Simulation summary

| Formula | System | Theory | Remark | Bader atomic charge q(Ta) in the electronic ground state [e] | Q_Bader of Ta (final state, incl. core-hole charge) [e] |
|---|---|---|---|---|---|
| clean Ta(110) surface | surface Ta atom (bonded to 10 Ta, and to W and 2 Cl of the adsorbate; level with the adsorbate-free surface's top heavy atom) beside the adsorbed product of the step WCl4* → WCl3* + Cl* (earlier: WCl5 dissociates at its bond to Cl), at a coverage of 0.81/nm² | r2SCAN on r2SCAN+rVV10 geometries | the product may have lower forms | 0.31 | -0.41 |